We ran SevenNet-l3i5 (machine-learned potential) on VCrSe2 (No. 12) ((001)-plane biaxial strain: +2%) (remark: doubtful) and found that its volume is 18.7 Å³/atom. We ran DFT-PBEsol on KNa3In2Al2 (P-4m2) (+0.5% uniaxial strain along [110]) and found that its density of states within about 0.2 eV of the Fermi level is 0.199 states/eV per atom, its energy relative to the unstrained cell is 0.034 meV/atom and its uniaxial stress, positive in tension is 0.180 GPa. When ordered Ba0.5Ca0.5WO4 (No. 82) is calculated with DFT (LDA), the volume is 14.1 Å³/atom. When PtAu (P4/mmm) (-1% biaxial strain in the (110) plane) is calculated with DFT-PBEsol, the volume is 15.9 Å³/atom. We ran DFT-PBEsol on AuSi2N3 (No. 36) (remark: doubtful) and found that its hole mass (harmonic mean over directions) is 1.590 m_e. We ran PBE+D3(BJ) on NaTlO2 (No. 166) and found that its volume is 13.9 Å³/atom. We ran rigid-ion Morse (force field) on TiSiO4 (No. 65) (uniaxial [001] strain of +4.5%) and found that its volume is 9.5 Å³/atom. We ran DFT (LDA) on γ-Ge3N4 and found that its energy relative to the P31c structure is 13.31 meV/atom. We ran DFT-PBE on TiV2WN4 (No. 25) ((001)-plane biaxial strain: -1.6%) and found that its longest distance from W to its first shell of neighbours is 2.105 Å and its strain normal to the (001) plane is 0.840 %. We ran SCAN on a sheet of Ti2GeO2 and found that its ionization energy is 5.35 eV. We ran CHGNet 0.3.0+D3(BJ) (machine-learned potential) on LaSi2NbO8 (I-4m2) (+1.6% biaxial strain in the (100) plane) and found that its energy relative to the unstrained cell is 7.658 meV/atom and its mean in-plane stress, positive in tension is 6.281 GPa. When LuTaO4 (P-4m2) (at 3 GPa) is calculated with DFT-r2SCAN, the computed band gap is 2.38 eV.